{"compound": "spinel LiTi2O4", "space_group": "Fd-3m", "method": "SCAN", "remark": "the same as without the splitting, since it is a metal in SCAN", "frequency of the highest optical mode at Γ with LO–TO splitting [cm⁻¹]": 650}
{"compound": "YbTe", "space_group": "Fm-3m", "experimental value": "zone-centre LO phonon 145 cm⁻¹ (IR)", "method": "PBEsol", "remark": "the same as without the splitting, since it is a metal in PBEsol", "frequency of the highest optical mode at Γ with LO–TO splitting [cm⁻¹]": 125}
{"compound": "YBCO (Ba2YCu3O7)", "method": "revPBE", "remark": "the same as without the splitting, since it is a metal in revPBE", "frequency of the highest optical mode at Γ with LO–TO splitting [cm⁻¹]": 538}
{"compound": "B1 MgS", "experimental value": "zone-centre LO phonon 430 cm⁻¹ (NaCl type)", "method": "revPBE", "frequency of the highest optical mode at Γ with LO–TO splitting [cm⁻¹]": 384, "longitudinal-optical (LO) phonon frequency at the Brillouin zone center [cm⁻¹]": 384}
{"compound": "GaSb", "experimental value": "zone-centre LO phonon 241 cm⁻¹ (zincblende)", "method": "r2SCAN+D3", "frequency of the highest optical mode at Γ with LO–TO splitting [cm⁻¹]": 236, "longitudinal-optical (LO) phonon frequency at the Brillouin zone center [cm⁻¹]": 236}
{"compound": "zircon-type YVO4", "method": "PBE+U", "frequency of the highest optical mode at Γ with LO–TO splitting [cm⁻¹]": 928}
{"compound": "gray tin (Sn)", "experimental value": "zone-centre LO phonon 197 cm⁻¹ (α, 300 K)", "method": "vdW-DF-cx", "remark": "the same as without the splitting, since it has no polar mode", "frequency of the highest optical mode at Γ with LO–TO splitting [cm⁻¹]": 180}
{"compound": "hexagonal CuS", "method": "AM05", "remark": "the same as without the splitting, since it is a metal in AM05", "frequency of the highest optical mode at Γ with LO–TO splitting [cm⁻¹]": 452}
{"compound": "gurimite (Ba3V2O8)", "method": "r2SCAN+rVV10", "frequency of the highest optical mode at Γ with LO–TO splitting [cm⁻¹]": 938}
{"compound": "ZnCo2O4", "space_group": "Fd-3m", "method": "r2SCAN", "frequency of the highest optical mode at Γ with LO–TO splitting [cm⁻¹]": 725}
{"compound": "rutile RuO2", "method": "BEEF-vdW", "remark": "the same as without the splitting, since it is a metal in BEEF-vdW", "frequency of the highest optical mode at Γ with LO–TO splitting [cm⁻¹]": 660}
{"compound": "monoclinic CuO", "method": "vdW-DF-cx", "remark": "the same as without the splitting, since it is a metal in vdW-DF-cx", "frequency of the highest optical mode at Γ with LO–TO splitting [cm⁻¹]": 532}
{"compound": "CdSiP2", "space_group": "I-42d", "method": "B3LYP", "frequency of the highest optical mode at Γ with LO–TO splitting [cm⁻¹]": 490}
{"compound": "Cs2HfF6", "space_group": "P-3m1", "method": "LDA", "frequency of the highest optical mode at Γ with LO–TO splitting [cm⁻¹]": 591}
{"compound": "cubic ZrO2", "space_group": "Fm-3m", "experimental value": "zone-centre LO phonon 680 cm⁻¹ (fluorite)", "method": "HSE06", "frequency of the highest optical mode at Γ with LO–TO splitting [cm⁻¹]": 683, "longitudinal-optical (LO) phonon frequency at the Brillouin zone center [cm⁻¹]": 683}
{"compound": "spinel CdCr2O4", "space_group": "Fd-3m", "method": "r2SCAN", "remark": "with HSE06's ε∞", "frequency of the highest optical mode at Γ with LO–TO splitting [cm⁻¹]": 691}
{"compound": "Ag2WO4", "space_group": "Pnn2", "method": "LDA", "frequency of the highest optical mode at Γ with LO–TO splitting [cm⁻¹]": 886}
{"compound": "AlN", "experimental value": "zone-centre LO phonon 890 cm⁻¹ (hexagonal, single crystal, A1, infrared spectroscopy)", "method": "HSE06", "frequency of the highest optical mode at Γ with LO–TO splitting [cm⁻¹]": 930}
{"compound": "tetragonal Na3PS4", "method": "PBEsol, harmonic, on the crystal relaxed again in that", "frequency of the highest optical mode at Γ with LO–TO splitting [cm⁻¹]": 551}
{"compound": "cubic BAs", "space_group": "F-43m", "experimental value": "zone-centre LO phonon 714 cm⁻¹ (zinc blende, Raman scattering)", "method": "LDA", "frequency of the highest optical mode at Γ with LO–TO splitting [cm⁻¹]": 705, "longitudinal-optical (LO) phonon frequency at the Brillouin zone center [cm⁻¹]": 705}
{"compound": "HgCl", "space_group": "I4/mmm", "method": "r2SCAN+rVV10", "frequency of the highest optical mode at Γ with LO–TO splitting [cm⁻¹]": 275}
{"compound": "fluorite-type SrCl2", "space_group": "Fm-3m", "experimental value": "zone-centre LO phonon 228 cm⁻¹ (fluorite, single crystal, infrared)", "method": "HSE06+D3", "frequency of the highest optical mode at Γ with LO–TO splitting [cm⁻¹]": 235, "longitudinal-optical (LO) phonon frequency at the Brillouin zone center [cm⁻¹]": 235}
{"compound": "Ti2AlC MAX phase", "space_group": "P6_3/mmc", "method": "revTPSS", "remark": "the same as without the splitting, since it is a metal in revTPSS", "frequency of the highest optical mode at Γ with LO–TO splitting [cm⁻¹]": 662}
{"compound": "chalcopyrite CuGaS2", "space_group": "I-42d", "method": "r2SCAN0", "frequency of the highest optical mode at Γ with LO–TO splitting [cm⁻¹]": 410}